Calculated properties

## ordered SrZr0.75Ti0.25O3 (P-1, no. 2)
the study of doping limits (r²SCAN, against HSE06's band edges) results
EC − EF at the n-type doping limit: -0.64 eV
p-type dopability limit above the valence band edge: 1.37 eV

## Mg2Ga2Se5 (P-3m1, no. 164)
the study of doping limits (r²SCAN+rVV10, against HSE06's band edges) results
EC − EF at the n-type doping limit: 0.14 eV
p-type dopability limit above the valence band edge: 0.15 eV

## rock-salt MgSe (Fm-3m)
the study of doping limits (r²SCAN, against HSE06's band edges) results
EC − EF at the n-type doping limit: -0.29 eV
p-type dopability limit above the valence band edge: -0.08 eV

## La3Au3Bi4 (I-43d, no. 220)
the study of doping limits (r²SCAN, against HSE06's band edges) results
EC − EF at the n-type doping limit: -0.32 eV
p-type dopability limit above the valence band edge: -0.32 eV

## CuHg2GaSe4 (I-42m, no. 121)
the study of doping limits (r²SCAN+rVV10, against HSE06's band edges) results
EC − EF at the n-type doping limit: -0.26 eV
p-type dopability limit above the valence band edge: 0.20 eV
lesser of the p-type doping limit above EV and the n-type doping limit below EC: -0.26 eV

## YBiV2O8 (I-4m2, no. 119)
the study of doping limits (r²SCAN, against HSE06's band edges) results
EC − EF at the n-type doping limit: 0.40 eV

## ordered Mg0.5Cd0.5Te0.5Se0.5 (R3m, no. 160)
the study of doping limits (r²SCAN+rVV10, against HSE06's band edges) results
EC − EF at the n-type doping limit: -0.13 eV
p-type dopability limit above the valence band edge: -0.40 eV

## Mg2HgTe3 (Cc, no. 9)
the study of doping limits (r²SCAN+rVV10, against HSE06's band edges) results
EC − EF at the n-type doping limit: 0.30 eV
p-type dopability limit above the valence band edge: 0.25 eV
lesser of the p-type doping limit above EV and the n-type doping limit below EC: 0.25 eV

## Cu2Ta4O11 (C2/c, no. 15)
the study of doping limits (r²SCAN, against HSE06's band edges) results
EC − EF at the n-type doping limit: 2.02 eV
p-type dopability limit above the valence band edge: 0.60 eV

## Zn3BeTe4 (P-43m, no. 215)
the study of doping limits (r²SCAN, against HSE06's band edges) results
EC − EF at the n-type doping limit: 0.985 eV
p-type dopability limit above the valence band edge: -0.65 eV

## RbBS2 (R-3c)
the study of doping limits (r²SCAN+rVV10, against HSE06's band edges) results
EC − EF at the n-type doping limit: 0.87 eV

## La2Pd2O7 (Fd-3m)
the study of doping limits (r²SCAN, against HSE06's band edges) results
EC − EF at the n-type doping limit: -0.61 eV
p-type dopability limit above the valence band edge: 0.25 eV
lesser of the p-type doping limit above EV and the n-type doping limit below EC: -0.61 eV

## Ruddlesden-Popper Ba2SnO4
the study of doping limits (r²SCAN, against HSE06's band edges) results
EC − EF at the n-type doping limit: 0.04 eV
p-type dopability limit above the valence band edge: 0.82 eV

## half-Heusler TiPtGe (F-43m, no. 216)
the study of doping limits (r²SCAN, against HSE06's band edges) results
EC − EF at the n-type doping limit: 0.02 eV
p-type dopability limit above the valence band edge: -0.31 eV
max(n-type doping limit below CBM, p-type doping limit above VBM): 0.02 eV

## Sr2(CN2)F2 (Cmce, no. 64)
the study of doping limits (r²SCAN+rVV10, against HSE06's band edges) results
EC − EF at the n-type doping limit: 0.88 eV

## CdCN2 (R-3m, no. 166)
the study of doping limits (r²SCAN+rVV10, against HSE06's band edges) results
EC − EF at the n-type doping limit: 0.96 eV
p-type dopability limit above the valence band edge: 0.36 eV

## spinel CdIn2O4 (Fd-3m)
the study of doping limits (r²SCAN, against HSE06's band edges) results
EC − EF at the n-type doping limit: -1.41 eV
p-type dopability limit above the valence band edge: 1.86 eV
lesser of the p-type doping limit above EV and the n-type doping limit below EC: -1.41 eV

## In2SnSe4 (C2/m, no. 12)
the study of doping limits (r²SCAN+rVV10, against HSE06's band edges) results
EC − EF at the n-type doping limit: 0.10 eV
p-type dopability limit above the valence band edge: -0.17 eV
lesser of the p-type doping limit above EV and the n-type doping limit below EC: -0.17 eV

## Bi3In5S12 (P-1, no. 2)
the study of doping limits (r²SCAN, against HSE06's band edges) results
EC − EF at the n-type doping limit: 0.38 eV
p-type dopability limit above the valence band edge: 0.97 eV
max(n-type doping limit below CBM, p-type doping limit above VBM): 0.97 eV

## Y2O2(O2) (C2/m, no. 12)
the study of doping limits (r²SCAN, against HSE06's band edges) results
EC − EF at the n-type doping limit: 3.02 eV
p-type dopability limit above the valence band edge: 0.14 eV

## CsZn4P3 (P4/mmm, no. 123)
the study of doping limits (r²SCAN, against HSE06's band edges) results
EC − EF at the n-type doping limit: -0.227 eV
p-type dopability limit above the valence band edge: -0.31 eV

## InGa2Te3 (C2/m, no. 12)
the study of doping limits (r²SCAN+rVV10, against HSE06's band edges) results
EC − EF at the n-type doping limit: 0.05 eV
p-type dopability limit above the valence band edge: -0.39 eV

## NaGaTe2 (I4/mcm, no. 140)
the study of doping limits (r²SCAN, against HSE06's band edges) results
EC − EF at the n-type doping limit: 0.08 eV
p-type dopability limit above the valence band edge: -0.14 eV

## ordered CdSnSb0.5P1.5 (C2, no. 5)
the study of doping limits (r²SCAN, against HSE06's band edges) results
EC − EF at the n-type doping limit: -0.40 eV
p-type dopability limit above the valence band edge: 0.05 eV